Computed values

Within RPA@PBEsol//r2SCAN+rVV10, TiCl₄ on hydroxylated m-HfO₂ (1̄11) with 2.3 on-top OH, 2.3 bridging OH and 2.3 co-adsorbed H₂O molecules per nm² (non-dissociative adsorption, θ = 0.76 nm⁻²) (remark: not checked against measurements; partly dissociated, with a bond stretched by over 18%; a bond of the surface opens) is found to have an adsorption energy, negative when adsorption is favourable of -2.02 eV.